Task: estimate the GGA-PBE result for CuIr (110) (space group P4/mmm) (11.3 Å thick).
Answer: density of states within about 0.2 eV of the Fermi energy 1.696 states/eV per atom

Q: What does GGA-PBE give for AlYSi (100) (space group Cmcm) (4.0 Å thick)?
A: The density of states within about 0.2 eV of the Fermi energy is 0.484 states/eV per atom.

Q: What does GGA-PBEsol give for NbZrHfN<sub>3</sub> (010) (space group Imm2) (4.5 Å thick) (remark: doubtful)?
A: The density of states within about 0.2 eV of the Fermi energy is 0.454 states/eV per atom.

Q: What does DFT-LDA give for Al<sub>2</sub>CaSi<sub>2</sub> (space group P-3m1)?
A: The density of states within about 0.2 eV of the Fermi energy is 0.145 states/eV per atom.

Task: estimate the GGA-PBE result for Sn<sub>2</sub>NiAg (10-10) (space group P-3m1) (7.2 Å thick) (remark: doubtful: the k-mesh, or the interpolation on it, may be too coarse).
Answer: density of states within about 0.2 eV of the Fermi energy 0.660 states/eV per atom

Q: What does GGA-PBEsol give for the (0001) surface of Sn (space group P63/mmc) (22.6 Å film, hydrogen-capped) (remark: doubtful)?
A: The density of states within about 0.2 eV of the Fermi energy is 0.024 states/eV per atom.

Q: What does GGA-PBE give for hcp Re (11-20) (4.1 Å thick)?
A: The density of states within about 0.2 eV of the Fermi energy is 1.177 states/eV per atom.

Q: What does GGA-PBE give for Hf<sub>3</sub>S<sub>4</sub> (space group C2/m)?
A: The density of states within about 0.2 eV of the Fermi energy is 0.349 states/eV per atom.

Q: What does GGA-PBE give for Ti<sub>2</sub>SiGe (space group P-6m2) (remark: doubtful)?
A: The density of states within about 0.2 eV of the Fermi energy is 0.469 states/eV per atom.

Task: estimate the GGA-PBEsol result for a (100)-oriented slab of TiO<sub>2</sub> (thickness of about 9 Å, with substitution of the outermost O by Se) (remark: doubtful).
Answer: density of states within about 0.2 eV of the Fermi energy 0.336 states/eV per atom

Task: estimate the r²SCAN result for a (10-11)-oriented slab of TiO (thickness of about 7 Å, with substitution of the outermost O by Se).
Answer: density of states within about 0.2 eV of the Fermi energy 0.651 states/eV per atom

Task: estimate the GGA-PBE result for W<sub>2</sub>NbTa (001) (space group C2/c) (9.2 Å thick).
Answer: density of states within about 0.2 eV of the Fermi energy 0.817 states/eV per atom

Q: What does GGA-PBEsol give for tetragonal rutile VO<sub>2</sub> (100) (6.8 Å thick)?
A: The density of states within about 0.2 eV of the Fermi energy is 0.396 states/eV per atom.

Q: What does GGA-PBE give for InMg<sub>5</sub> (10-10) (space group P-62m) (14.4 Å thick) (remark: doubtful)?
A: The density of states within about 0.2 eV of the Fermi energy is 0.502 states/eV per atom.

Task: estimate the PBE+D3(BJ) result for Pt2 S1 Se1 Te2 (space group No. 156).
Answer: density of states within about 0.2 eV of the Fermi energy 0.323 states/eV per atom

Task: estimate the GGA-PBEsol result for TiTaC<sub>2</sub> (110) (space group P4/mmm) (4.4 Å thick).
Answer: density of states within about 0.2 eV of the Fermi energy 0.363 states/eV per atom

Task: estimate the GGA-PBE result for a (010)-oriented slab of PtTiSi<sub>2</sub> (slab thickness of about 11 Å, indexed in the ordered cell, Si atoms nearest the surface replaced with Ge).
Answer: density of states within about 0.2 eV of the Fermi energy 0.719 states/eV per atom

Task: estimate the SCAN result for BaSi (100) (space group Cmcm) (9.9 Å thick).
Answer: density of states within about 0.2 eV of the Fermi energy 0.693 states/eV per atom

Q: What does GGA-PBEsol give for the (11-20) surface of CoNiSi4 (space group R-3m) (3.8 Å film) (remark: doubtful)?
A: The density of states within about 0.2 eV of the Fermi energy is 0.498 states/eV per atom.

Q: What does GGA-PBE give for the (110) surface of PtAl4 (space group I4/m) (4.4 Å film)?
A: The density of states within about 0.2 eV of the Fermi energy is 0.568 states/eV per atom.

Q: What does r2SCAN+rVV10 give for the (10-10) surface of NbSiC2 (space group P63mc) (13.8 Å film)?
A: The density of states within about 0.2 eV of the Fermi energy is 0.255 states/eV per atom.

Measurements on MnNaSb (P4/nmm) find an ordered moment of 4.08 μB (PbFCl type, for Mn, extrapolated to 0 K).
Q: What does DFT-LDA give for MnNaSb (space group P4/nmm) (remark: not the ground state)?
A: The density of states within about 0.2 eV of the Fermi energy is 0.736 states/eV per atom, the spin polarization ratio near the Fermi energy is -21.45 % and the largest local spin magnetic moment μ<sub>spin</sub> is 3.544 μ_B.

Task: estimate the GGA-PBEsol result for the (10-10) surface of Nb2C (space group P-3m1) (5.4 Å film).
Answer: density of states within about 0.2 eV of the Fermi energy 1.007 states/eV per atom

Q: What does DFT-LDA give for GaHf (space group P-6m2)?
A: The density of states within about 0.2 eV of the Fermi energy is 1.069 states/eV per atom and the average Fermi velocity is 3.883 10⁵ m/s.

Task: estimate the GGA-PBEsol result for β-Co (001) (6.9 Å thick).
Answer: density of states within about 0.2 eV of the Fermi energy 1.222 states/eV per atom, spin polarization ratio near the Fermi energy -75.22 % and largest local spin magnetic moment μ<sub>spin</sub> 1.877 μ_B

Task: estimate the LDA (VWN) result for a (010) film of TaWSi4 (about 8 Å thick ({001} on the underlying tetragonal axes), with Ge for the outermost Si) (remark: doubtful).
Answer: density of states within about 0.2 eV of the Fermi energy 0.441 states/eV per atom

Q: What does GGA-PBEsol give for the (100) surface of Hf2CSi (space group Pmn21) (4.8 Å film)?
A: The density of states within about 0.2 eV of the Fermi energy is 0.771 states/eV per atom.

Q: What does GGA-PBE give for NiRu<sub>2</sub>Si<sub>6</sub> (100) (space group Immm) (3.9 Å thick)?
A: The density of states within about 0.2 eV of the Fermi energy is 0.345 states/eV per atom.

Task: estimate the GGA-PBEsol result for Ti<sub>2</sub>CN (space group Pmmn).
Answer: density of states within about 0.2 eV of the Fermi energy 0.284 states/eV per atom

Q: What does DFT-LDA give for Ti<sub>5</sub>ZrN<sub>6</sub> (100) (space group C2/m) (6.4 Å thick)?
A: The density of states within about 0.2 eV of the Fermi energy is 0.363 states/eV per atom.

Task: estimate the rev-vdW-DF2 result for a 2D form of tetragonal FeTe (space group P4/nmm) (thickness of 2 layers).
Answer: density of states within about 0.2 eV of the Fermi energy 0.641 states/eV per atom, spin polarization ratio near the Fermi energy 7.22 % and largest local spin magnetic moment μ<sub>spin</sub> 1.969 μ_B

Task: estimate the optB88-vdW result for a 2D form of MoSeTe (space group Pm) (thickness of 2 layers).
Answer: density of states within about 0.2 eV of the Fermi energy 0.269 states/eV per atom